crystal & space group & system & theory & remark & result \\
\hline
AlBN2 & P-4m2 & - & PBE & - & cell volume per atom 8.2 Å^3/atom \\
TiTaGe$_{2}$Si$_{2}$ & C2, No. 5 & - & MACE-MPA-0 (machine-learned potential) & - & cell volume per atom 15.2 Å^3/atom \\
ordered YSc$_{0.5}$In$_{1.5}$N$_{3}$ & C2, No. 5 & +0.8% uniaxial strain along [001] & PBEsol & - & electron band mass 0.17 mₑ \\
In$_{6}$Se$_{5}$S & - & 2D form, +1% biaxial strain in its plane & PBE0@PBE & doubtful & E$_{vac}$ − E$_{CBM}$ 4.00 eV \\